Calculated properties

* TiSi₂(010) (Cmcm) on top of SrO(100): r2SCAN+rVV10 closest atomic contact across the interface 2.11 Å, dipole-induced potential shift at the interface 3.12 eV
* FePt(001) on top of NaCl(100): r2SCAN+rVV10 closest atomic contact across the interface 2.92 Å, dipole-induced potential shift at the interface 1.29 eV
* TiN(100) on top of SrSnO₃(010): r2SCAN+rVV10 closest atomic contact across the interface 2.13 Å, dipole-induced potential shift at the interface -0.204 eV
* TiN(100) on top of BP(100): r2SCAN+rVV10 closest atomic contact across the interface 1.46 Å, dipole-induced potential shift at the interface -1.84 eV
* Zr₂InN(0001) on top of trigonal GeO₂(10-10): r2SCAN+rVV10 closest atomic contact across the interface 1.97 Å
* Fm-3m Ag(111) on R-3c InF3(01-12), fit 2: r2SCAN+rVV10 closest atomic contact across the interface 2.31 Å, dipole-induced potential shift at the interface -2.88 eV
* RbCl(100) on top of SiC₂N₄(100): r2SCAN+rVV10 closest atomic contact across the interface 2.15 Å
* MgO(100) on top of PdP₂O₆(010): r2SCAN+rVV10 closest atomic contact across the interface 2.11 Å
* Fddd SrN6(001) on Imma Zn2SnO4(001) [spinel (100)]: r2SCAN+rVV10 closest atomic contact across the interface 1.99 Å
* Co₂MnSi(110) on top of ZnF₂(100): r2SCAN+rVV10 closest atomic contact across the interface 1.86 Å, dipole-induced potential shift at the interface -1.44 eV
* Ru(0001) on top of ZnF₂(101): r2SCAN+rVV10 closest atomic contact across the interface 2.15 Å, dipole-induced potential shift at the interface -0.678 eV
* Al(111) on top of SrIn₂P₂(0001): r2SCAN+rVV10 closest atomic contact across the interface 2.72 Å, dipole-induced potential shift at the interface -0.426 eV
* In(101) on top of SrTiO₃(100): r2SCAN+rVV10 closest atomic contact across the interface 2.34 Å, dipole-induced potential shift at the interface 2.34 eV
* Pd(111) on top of MgSb₂O₆(001): r2SCAN+rVV10 closest atomic contact across the interface 2.05 Å, dipole-induced potential shift at the interface -0.773 eV
* Pt(100) on top of LaCuOSe(102): r2SCAN+rVV10 closest atomic contact across the interface 2.05 Å, dipole-induced potential shift at the interface 1.99 eV
* Cu₃Sn(001) on top of AlN(10-10), fit 2: r2SCAN+rVV10 closest atomic contact across the interface 1.98 Å, dipole-induced potential shift at the interface 0.519 eV
* FeCo(110) on top of NaCl(100): r2SCAN+rVV10 closest atomic contact across the interface 2.83 Å, dipole-induced potential shift at the interface 1.51 eV
* Al(111) on top of LaOBr(001), fit 2: r2SCAN+rVV10 closest atomic contact across the interface 3.44 Å, dipole-induced potential shift at the interface 0.116 eV
* HfRu(110) on top of BaSnO₃(100), fit 3: r2SCAN+rVV10 closest atomic contact across the interface 2.03 Å, dipole-induced potential shift at the interface 0.782 eV
* Pm-3m BaSnO3(110) on Pn-3m Cu2O(110): r2SCAN+rVV10 closest atomic contact across the interface 1.83 Å, dipole-induced potential shift at the interface 0.485 eV
* Au(111) on top of RbBr(100): r2SCAN+rVV10 closest atomic contact across the interface 3.21 Å, dipole-induced potential shift at the interface 1.31 eV
* hexagonal Co(10-10) on top of NdOBr(001): r2SCAN+rVV10 closest atomic contact across the interface 2.55 Å, dipole-induced potential shift at the interface 1.20 eV
* Pnnm Zr2Se(010) on P-3m1 MgI2(0001): r2SCAN+rVV10 closest atomic contact across the interface 3.13 Å
* P63/mcm Nb5N6(10-10) on Fm-3m SrSe(100), fit 2: r2SCAN+rVV10 closest atomic contact across the interface 2.59 Å, dipole-induced potential shift at the interface 1.29 eV
* C2/m Ta2Te3(20-1) on Fm-3m RbCl(100): r2SCAN+rVV10 closest atomic contact across the interface 3.60 Å, dipole-induced potential shift at the interface 0.289 eV
* Fm-3m Au(100) on R-3m NaYS2(10-14), fit 2: r2SCAN+rVV10 closest atomic contact across the interface 2.59 Å, dipole-induced potential shift at the interface 1.36 eV
* GaPO₄(10-12) on top of trigonal GeO₂(10-11): r2SCAN+rVV10 closest atomic contact across the interface 1.77 Å
* ScPt₃(100) on top of cubic CuI(100): r2SCAN+rVV10 closest atomic contact across the interface 2.55 Å, dipole-induced potential shift at the interface -0.673 eV
* Pt(110) on top of SrNiF₆(11-20): r2SCAN+rVV10 closest atomic contact across the interface 2.08 Å, dipole-induced potential shift at the interface -2.06 eV
* Pt₃Ge(101) on top of BeO(0001)A: r2SCAN+rVV10 closest atomic contact across the interface 2.26 Å, dipole-induced potential shift at the interface 1.42 eV
* SrCl₂(111) on top of trigonal GeO₂(10-10): r2SCAN+rVV10 closest atomic contact across the interface 2.17 Å, dipole-induced potential shift at the interface -0.413 eV
* P4/mmm FePt(001) on P42/mnm MgH2(110), fit 3: r2SCAN+rVV10 closest atomic contact across the interface 1.61 Å, dipole-induced potential shift at the interface 0.629 eV